Calculated properties

- In2Al3Sb4As [R3m]: HSE average electron effective mass 0.07 m₀
- trigonal MgCd2Zn5Se8 [P3m1, trigonal]: GGA-PBEsol average electron effective mass 0.09 m₀